Calculated properties

At the r2SCAN+rVV10 level, HgCs₂Se₂ (Pbam, no. 55) shows a hole effective mass along c of 1.7 m_0, an effective mass of holes in the a direction of 6.6 m_0 and a mh* (∥ b) of 20 m_0. At the r2SCAN level, Hf₂ON₂ (P1, no. 1) shows an effective hole mass 14° away from the [011] direction of 1.3 m_0, a hole effective mass at 14° from the a* axis of 2.2 m_0 and an effective hole mass 3° away from the [011̄] direction of 3.2 m_0. At the r2SCAN level, PtCaF₆ (P3̄1c, no. 163) shows a hole effective mass mh* in the (001) plane of 20 m_0 and a hole effective mass along c of 3.2 m_0. According to r2SCAN+U+rVV10, KLiCoCl4 (P21/m) has a mh* (∥ b) of 1.1 m_0, an effective mass of holes normal to the (100) plane of 8.0 m_0 and a hole effective mass along c of 24 m_0. According to r2SCAN+rVV10, MnNa₂RbS₄ (I4̄2m, no. 121) has a hole effective mass mh* in the (001) plane of 6.3 m_0 and a hole effective mass along c of 19 m_0. According to r2SCAN+rVV10, Np₃LiCs₂S₈ (P1, no. 1) has a hole effective mass at 16° from the a* axis of 2.8 m_0 and a mh* (8° from b) of 3.8 m_0. At the r2SCAN+rVV10 level, C₈H₈Cl₂CoN₄S₂ (C2/c, no. 15) shows an effective hole mass 3° away from the [101] direction of 14 m_0. According to r2SCAN+U, BaTi8O16 (P-1) has an effective hole mass 8° away from the [101] direction of 23 m_0 and an effective hole mass 8° away from the [101̄] direction of 40 m_0. According to r2SCAN+U, Mn₂V₃SbP₆O₂₄ (P1, no. 1) has a mh* (2° from c) of 22 m_0. According to r2SCAN, NpRb₃Ge₂O₈ (C2/m, no. 12) has a mh* (∥ b) of 2.6 m_0 and an effective mass of holes in the a direction of 14 m_0. At the r2SCAN+U level, VAlSbO₆ (P4₂nm, no. 102) shows a hole effective mass mh* in the (001) plane of 12 m_0 and a hole effective mass along c of 14 m_0. According to r2SCAN, CrBON (Pmc2₁, no. 26) has a hole effective mass along c of 1.1 m_0 and an effective mass of holes in the a direction of 10 m_0.